Q: What does WC give for the (0 1 0) surface plane of AgCdGaTe₃ (Cm) (6.7 Å film)?
A: The IP is 5.0 eV.

Task: estimate the HSE06 result for the (112̄0) surface plane of CuCoS₂ (R3̄m) (8.3 Å film).
Answer: IP 6.2 eV

Task: estimate the PBEsol result for the (0 1 0) surface plane of LaSbP₂ (Cm) (4.0 Å film).
Answer: IP 5.4 eV

Task: estimate the TM result for an atomically thin sheet of Li₂HfBr₆ (P3̄1m) (2 layers).
Answer: IP 7.4 eV

Task: estimate the TASK result for a (001)-oriented film of BaMgS₂ (about 9 Å thick (on the ordered crystal's own axes)).
Answer: IP 4.5 eV

Q: What does HLE16 give for a (001)-oriented film of CaO₂ (about 14 Å thick)?
A: The IP is 5.4 eV.

Q: What does mTASK give for the (112̄0) surface plane of GaBN₂ (P3m1) (5.7 Å film)?
A: The IP is 5.0 eV.

Q: What does r²SCAN give for a (010)-oriented film of Li₂PbO₃ (about 14 Å thick, with Zr for the outermost Pb)?
A: The IP is 5.7 eV.